LAK on r2SCAN geometries run on Nb-doped ZnO (P63mc, 2.08% of Zn sites substituted, 8.8×10²⁰ cm⁻³), periodic array of neutral dopants, at the undoped r2SCAN lattice, site symmetry m, no spin-orbit coupling (remark: not checked against measurements; another form is close in energy, and other methods may prefer it) finished: Nb character of the CBM = 0.9 %, Ec(minority spin) − Ec(majority spin) = 0.015 eV
LAK on r2SCAN geometries run on β-Ga2O3 (C2/m) with substitutional Nb_Ga at a concentration of 1.6×10²¹ cm⁻³ (4.17% of Ga sites), charge-neutral periodic doping, site bonded to 6 oxygen atoms, cell fixed to the undoped r2SCAN lattice, dopant site symmetry m, no spin-orbit interaction (remark: not checked against measurements; dopant states pin the Fermi level, so the carrier count is an estimate) finished: Nb character of the CBM = 14 %, Ec(minority spin) − Ec(majority spin) = -0.026 eV
LAK on r2SCAN geometries run on InGaZnO4 (R3m) with Nb on 11.1% of the Ga sites (1.4×10²¹ cm⁻³), crystal with Ga and Zn in separate layers, periodic array of neutral dopants, at the undoped r2SCAN lattice, site symmetry m, no spin-orbit coupling (remark: not checked against measurements; another form is close in energy, and other methods may prefer it) finished: Nb character of the CBM = 1.0 %, Ec(minority spin) − Ec(majority spin) = 0.016 eV
TASK on r2SCAN+rVV10 geometries run on 2H-MoTe2 (P63/mmc) with 12.5% of the Mo atoms replaced by Nb (1.6×10²¹ cm⁻³), layered bulk, neutral dopants in a periodic supercell, undoped r2SCAN+rVV10 lattice parameters, without SOC (remark: not checked against measurements) finished: Nb character of the CBM = 1.8 %, Ec(minority spin) − Ec(majority spin) = 0.009 eV